Calculated properties

Q: What does r2SCAN give for LaVGe3 (P63/mmc)?
A: The net magnetization is 0.0 Bohr magnetons per atom.